We ran HSE on a Pb_Sn center in fluorite-type PtSn2 (1 in 16) and found that its density of states within about 0.4 eV of the Fermi energy is 0.294 states/eV per atom. When ScPdGa in P-6m2 is calculated with HSE, the density of states within about 0.4 eV of the Fermi energy is 0.442 states/eV per atom. When an In_V center in L12 VRh3 (1 in 8) is calculated with r²SCAN, the density of states within about 0.4 eV of the Fermi energy is 0.713 states/eV per atom. We ran HSE on a Zr_Ta⁰ center in ZrTa2 in Fd-3m (24-atom cell) and found that its density of states within about 0.4 eV of the Fermi energy is 1.608 states/eV per atom.